Calculated properties

Within r2SCAN on HSE06 geometries, a Sn_Hf-Ca_Hf pair in baddeleyite-type HfO2 (charge -1, spin 1/2, about C1 symmetry, nucleus: Hf with 7 O at 2.04 to 2.21 Å, 3.14 Å from the atom with the most spin) (remark: this charge is never the stable one; the isotropic part lacks core polarization) is found to have an isotropic hyperfine coupling constant of ¹⁷⁷Hf of -9.28 MHz and a dipolar ¹⁷⁷Hf hyperfine coupling constant T (A∥ = a_iso + 2T) of -0.45 MHz.